First-principles data

Compound & Case & Method & Density of states within about 0.2 eV of the Fermi level [states/eV per atom] \\
\hline
Cu2Sb & slab model of the (001) surface, around 12 angstroms thick, outermost antimony swapped out for germanium & GGA-PBEsol & 0.309 \\